DFT results

oxygen vacancy (V_O) close to the interface between amorphous HfO<sub>2</sub> and amorphous InGaZn<sub>4</sub>O<sub>7</sub>, z = 2.0 Å into a-InGaZn<sub>4</sub>O<sub>7</sub> (z = 0 at interface 2), bonding neighbors: 1 Ga, 1 In, 2 Zn by HSE06 hybrid DFT (remark: one site in one model; one charge is only metastable; the defect moves or rebonds away from this site; includes a wider rearrangement of the stack; not converged with the cell's size; a lower structure may be missing; this method missed its lab check; includes rebonding) -> vertical defect level above the valence band edge of amorphous InGaZn<sub>4</sub>O<sub>7</sub>, charge state +1 to +2 1.44 eV, E<sub>rel</sub> (q: +1 → +2, after the vertical transition) 2.25 eV, mass-weighted structural difference between the equilibrium geometries in charge states +2 and +1 30.2 amu^½ Å
interstitial O near the interface of amorphous Al2O3 on amorphous InGaZn4O7, 1.4 Å into the amorphous Al2O3 from interface 2, bonded to 2 Al + 1 In at charge +1, bonded to 2 Al + 1 In at charge -2 by HSE06 hybrid DFT (remark: one site in one model; a metastable level; the defect moves or rebonds away from this site; its depth differs with its charge; this method missed its lab check; includes rebonding) -> vertical defect level above the valence band edge of amorphous InGaZn<sub>4</sub>O<sub>7</sub>, charge state -1 to -2 3.38 eV, E<sub>rel</sub> (q: -1 → -2, after the vertical transition) 2.24 eV, mass-weighted structural difference between the equilibrium geometries in charge states -1 and -2 9.5 amu^½ Å